Calculated properties

- gaseous SiCpH3⁺, doublet, cation of: (cyclopentadienyl)silane: ωB97X-D3(BJ) ∠(H–Si–H)_max 114 °
- amorphous indium gallium oxide with an atomic In:Ga ratio of 1:5, O atom (bonded to 3 Ga; 3.35 Å from the defect) at an O vacancy holding one H (charge +1; as H on metal; the missing O was bonded to 3 Ga; nearest metals Ga at 1.8 Å, Ga at 2.2 Å, Ga at 2.3 Å, Ga at 2.8 Å and Ga at 3.4 Å): DFT-r2SCAN (remark: such values missed their lab check; a learned potential made the glass) C_Q(¹⁷O) 5.98 MHz, asymmetry parameter of the nuclear quadrupole interaction 0.47
- gas-phase reaction SiF3(OEt) → SiF3 + OEt: PBE0-D3(BJ) (remark: not checked against measurements) bond-breaking enthalpy at 298 K 494.3 kJ/mol, ΔrS(298 K, 1 bar) 185 J/(mol K)
- 4H-SiC [P63mc], F on C's site next to a vacancy of Si, 4H polytype, charge 0, spin 1/2, on the hexagonal site of C and the quasi-cubic site of Si, about C1 symmetry, nucleus: C with 3 Si at 1.78 to 1.80 Å, 3.34 Å from the atom with the most spin: r2SCAN on HSE06 geometries integrated spin magnetization in the atom's Voronoi volume 0.181 electrons